First-principles data

1. cubic MnCoPb in F4̄3m: DFT-PBEsol mean density of states in a window of roughly ±0.2 eV centred on EF 0.973 states/eV per atom, mean Fermi velocity ⟨vF⟩ 2.731 10⁵ m/s, spin polarisation of the electronic states near the Fermi level -49.09 %, maximum site-projected spin moment 3.393 μ_B
2. monoclinic WCS in C2/m, at p = 10 GPa: DFT-r2SCAN mean density of states in a window of roughly ±0.2 eV centred on EF 0.350 states/eV per atom
3. trigonal GaTaCSn in P3m1, at p = 1.5 GPa: PBE+rVV10L mean density of states in a window of roughly ±0.2 eV centred on EF 0.484 states/eV per atom
4. monoclinic CoPtPd₂Si₄ in Pm, [010] axis strained uniaxially by +2%: DFT-PBEsol mean density of states in a window of roughly ±0.2 eV centred on EF 0.252 states/eV per atom, energy difference ΔE with respect to the unstrained lattice 1.385 meV atom⁻¹, uniaxial tensile stress (negative in compression) 1.741 GPa
5. trigonal CdGeAs₂ (cadmium germanium arsenide) in P3m1, at p = 2 GPa: DFT-r2SCAN mean density of states in a window of roughly ±0.2 eV centred on EF 0.331 states/eV per atom, mean Fermi velocity ⟨vF⟩ 3.711 10⁵ m/s
6. tetragonal Ti₄CN in I4̄m2: DFT-r2SCAN mean density of states in a window of roughly ±0.2 eV centred on EF 0.471 states/eV per atom
7. Sr2TiNbO6 in P4/mmm, +1.6% uniaxial strain along [100], other dimensions held: DFT-PBE mean density of states in a window of roughly ±0.2 eV centred on EF 0.210 states/eV per atom, energy difference ΔE with respect to the unstrained lattice 2.964 meV atom⁻¹, uniaxial tensile stress (negative in compression) 4.873 GPa
8. hexagonal Pd₆GeSi₂ in P6̄2m, +3% biaxial (0001) strain at constant perpendicular cell length: r²SCAN+rVV10 mean density of states in a window of roughly ±0.2 eV centred on EF 0.212 states/eV per atom
9. δ-tungsten mononitride: DFT-PBE mean density of states in a window of roughly ±0.2 eV centred on EF 0.520 states/eV per atom, mean Fermi velocity ⟨vF⟩ 6.973 10⁵ m/s
10. CrMoO6 in P4/mmm: DFT-PBE mean density of states in a window of roughly ±0.2 eV centred on EF 0.482 states/eV per atom, spin polarisation of the electronic states near the Fermi level -29.45 %, maximum site-projected spin moment 0.138 μ_B
11. tetragonal TiMoCoAl₅ in P4/mmm, [100] axis strained uniaxially by +1.5%: DFT-r2SCAN mean density of states in a window of roughly ±0.2 eV centred on EF 0.611 states/eV per atom
12. cubic LiCdAuSn in F4̄3m, using the LiMgAuSn cell parameters: WC mean density of states in a window of roughly ±0.2 eV centred on EF 0.237 states/eV per atom, mean Fermi velocity ⟨vF⟩ 10.41 10⁵ m/s
13. cubic PbTiS₃ in Pm3̄m, at p = 6 GPa: revPBE mean density of states in a window of roughly ±0.2 eV centred on EF 0.319 states/eV per atom
14. NaCl-type cadmium selenide: rSCAN (remark: doubtful) mean density of states in a window of roughly ±0.2 eV centred on EF 0.067 states/eV per atom
15. VTaSe4 in Cmmm: vdW-DF mean density of states in a window of roughly ±0.2 eV centred on EF 0.672 states/eV per atom, spin polarisation of the electronic states near the Fermi level 77.54 %, maximum site-projected spin moment 1.885 μ_B
16. AuSb3 in I4/mmm: PW91 mean density of states in a window of roughly ±0.2 eV centred on EF 0.593 states/eV per atom, mean Fermi velocity ⟨vF⟩ 9.401 10⁵ m/s
17. TiNi in P4/mmm: DFT-PBE mean density of states in a window of roughly ±0.2 eV centred on EF 1.381 states/eV per atom, mean Fermi velocity ⟨vF⟩ 3.366 10⁵ m/s
18. AuSn8Sb in C222, at 8 GPa: DFT-r2SCAN mean density of states in a window of roughly ±0.2 eV centred on EF 0.461 states/eV per atom
19. In2B3N3As2 in R3m, at 6 GPa: rVV10 (remark: doubtful) mean density of states in a window of roughly ±0.2 eV centred on EF 0.176 states/eV per atom
20. rhombohedral IrCu₅ in R3̄m: TPSS mean density of states in a window of roughly ±0.2 eV centred on EF 0.620 states/eV per atom
21. cubic Ni₂CuSn in F4̄3m, at p = 8 GPa: SCAN mean density of states in a window of roughly ±0.2 eV centred on EF 0.501 states/eV per atom, mean Fermi velocity ⟨vF⟩ 6.734 10⁵ m/s
22. tetragonal Ni₄AgCuSn₂ in P4/mmm, [100] axis strained uniaxially by -1%: DFT-PBE mean density of states in a window of roughly ±0.2 eV centred on EF 0.648 states/eV per atom
23. Nb4TiCN4 in R3m: optB86b-vdW mean density of states in a window of roughly ±0.2 eV centred on EF 0.456 states/eV per atom
24. orthorhombic Ag₃In₃Sn₂ in Pmm2, at p = 2 GPa: DFT-r2SCAN mean density of states in a window of roughly ±0.2 eV centred on EF 0.339 states/eV per atom
25. monoclinic SnSi₃CGe₃ in Pm, (001) plane strained biaxially by +2%: DFT-PBEsol mean density of states in a window of roughly ±0.2 eV centred on EF 0.159 states/eV per atom, energy difference ΔE with respect to the unstrained lattice 7.193 meV atom⁻¹, average in-plane normal stress (+ tensile, − compressive) 2.935 GPa
26. PbHgSSe in P4/mmm: DFT-r2SCAN mean density of states in a window of roughly ±0.2 eV centred on EF 0.245 states/eV per atom, mean Fermi velocity ⟨vF⟩ 6.335 10⁵ m/s
27. monoclinic CuZr in Cm, (100) plane strained biaxially by +2.4%: DFT-PBEsol mean density of states in a window of roughly ±0.2 eV centred on EF 0.985 states/eV per atom, energy difference ΔE with respect to the unstrained lattice 5.778 meV atom⁻¹, average in-plane normal stress (+ tensile, − compressive) 2.471 GPa
28. rhombohedral Ag₃Au₃Sn₂ in R3m: DFT-r2SCAN mean density of states in a window of roughly ±0.2 eV centred on EF 0.256 states/eV per atom
29. trigonal HfSi₃C₂Ge₂ in P3m1: DFT-PBE mean density of states in a window of roughly ±0.2 eV centred on EF 0.329 states/eV per atom
30. Cu6CSe in P-6m2: DFT-PBEsol mean density of states in a window of roughly ±0.2 eV centred on EF 0.214 states/eV per atom
31. purple plague (AuAl2) in Fm-3m, at 4 GPa: DFT-PBEsol mean density of states in a window of roughly ±0.2 eV centred on EF 0.296 states/eV per atom, mean Fermi velocity ⟨vF⟩ 10.96 10⁵ m/s, m.p. 1176 K; vs measured: AuAl2 (Fm-3m) at ambient pressure: melting point = 1334 K (congruent, Smith thermal analysis)
32. hexagonal NbWSi in P6̄2m, using the NbMnSi cell parameters: DFT (LDA) mean density of states in a window of roughly ±0.2 eV centred on EF 0.371 states/eV per atom